Calculated properties

We ran optB88-vdW on HfIrRhNi in Pmmm and found that its electronic DOS in a window of about ±0.4 eV centered on the Fermi energy is 0.877 states/eV per atom. We ran r²SCAN on a neutral Hg vacancy (5-fold site) in Hg2OCl in C2/c (32-atom cell, from the pure elements) and found that its defect formation enthalpy ΔHf is 2.50 eV. We ran r²SCAN on Mg substituting for P (site 2 of 5) in BeP2 in C2/c (1 in 32) and found that its computed occupied-unoccupied gap is 0.000 eV. When WPt2Cu in P4/mmm, no. 123 is calculated with GGA-PBEsol (remark: without LO-TO splitting), the maximum zone-center phonon frequency (no LO-TO splitting) is 221 cm⁻¹. We ran GGA-PBEsol on YZr2N3 in P-3m1 and found that its elastic stiffness c33 is 424.9 GPa, its elastic stiffness c44 is 177.7 GPa, its ν_VRH is 0.224, its polycrystalline P-wave velocity is 8.021 km/s, its transverse sound velocity vt of the polycrystalline aggregate is 4.783 km/s and its elastic Debye temperature θD is 679.5 K. When a neutral Co vacancy (VCo) (site 5 of 7) in PdCo7Si2Ge2 in Pm, no. 6 (24-atom cell, μi = μi(pure element)) is calculated with MACE-MPA-0 (machine-learned potential), the defect formation enthalpy ΔHf is 1.18 eV. We ran HSE on the (11-20) surface of PbSn2S3 in P-3m1 (4.1 Å film) and found that its EA is 3.14 eV. When a neutral Pb vacancy (VPb) in lead(II) selenate (PbSeO4) in P21/c, no. 14 (24-atom cell, μi = μi(pure element)) is calculated with MACE-MPA-0 (machine-learned potential), the defect formation enthalpy ΔHf is 5.99 eV. We ran GGA-PBEsol on a (110) slab of MgHfNiZn in F-43m, no. 216 (8.9 Å thick) and found that its γ_surf is 1.65 J m⁻². We ran DFT-LDA on a neutral As interstitial in In4Al3AsSb6 in Cm (42-atom cell) (remark: doubtful) and found that its net magnetic moment of the simulation cell (spin only) is 0.084 Bohr magnetons and its maximum site-projected spin moment is 0.016 Bohr magnetons. We ran r²SCAN on a Hg-for-In substitution (HgIn) in InFeF3 in Pm-3m, no. 221 (site fraction 1/8) and found that its spin polarisation of the electronic states near the Fermi level is -100 %, its net magnetic moment of the simulation cell (spin only) is 33 Bohr magnetons and its maximum site-projected spin moment is 3.712 Bohr magnetons. When a (001) slab of Sc3Zr2Co2 in C2/m, no. 12 (7.4 Å thick) is calculated with BEEF-vdW, the electronic DOS in a window of about ±0.2 eV centered on the Fermi energy is 1.355 states/eV per atom. We ran HSE on Ni5GeSi in P4/mmm, no. 123 and found that its electronic DOS in a window of about ±0.4 eV centered on the Fermi energy is 0.192 states/eV per atom. We ran HSE on neutral interstitial P (P_{i}) in FrKAu4P2 in I-4m2, no. 119 (calculated in a cell of 32 atoms) and found that its computed widest band gap in the vicinity of the Fermi level is 0.523 eV and its computed occupied-unoccupied gap is 0.000 eV. When a neutral As vacancy (VAs) in Ba2HgAsBi in Cc, no. 9 (calculated in a cell of 30 atoms) is calculated with r²SCAN, the max. displacement of host atoms is 0.502 Å. We ran PET-OMat-S (machine-learned potential) on CaZnAsH in R-3m, no. 166 and found that its ΔEf is -0.68 eV atom⁻¹. We ran HISS on the (100) surface of Cs2GeCl5Br in I4mm (7.3 Å film) and found that its computed minimum direct band gap is 4.058 eV. When a Sn-for-Al substitution (SnAl) in silver thioaluminate (AgAlS2) in P3m1, no. 156 (site fraction 1/9) is calculated with WC (remark: doubtful: it includes the strain energy of another functional's geometry), the substitution energy is 2.41 eV. When the (101) surface of Zr4AuGa in P4/mcc (4.2 Å film) is calculated with GGA-PBEsol, the computed band gap Eg is 0.00 eV. We ran r²SCAN on a neutral Cd vacancy (site 2 of 3) in Rb2Cd5As4 in Cmcm (44-atom cell) and found that its average outward breathing displacement of the defect's nearest neighbours is 0.036 Å and its max. displacement of host atoms is 1.820 Å. We ran vdW-DF-cx on a (100) slab of Ta4WC5 in C2/m, no. 12 (13.5 Å thick) and found that its electronic DOS in a window of about ±0.2 eV centered on the Fermi energy is 0.430 states/eV per atom. When a neutral C vacancy (site 2 of 4) in Ta6NbVC4 in P3m1 (48-atom cell, from the pure elements) is calculated with MACE-MPA-0+D3(BJ) (machine-learned potential), the defect formation enthalpy ΔHf is 2.76 eV. When a neutral P-on-Cr antisite defect (PCr) in CrPO5 in Cc, no. 9 (28-atom cell, μi = μi(pure element)) is calculated with mBEEF (remark: doubtful: it includes the strain energy of another functional's geometry), the defect formation enthalpy ΔHf is 0.49 eV. We ran PBEsol+D3(BJ) on ordered Cd0.5Zn0.5Te0.25S0.75 in Cm, no. 8 and found that its electron effective mass is 0.12 m₀.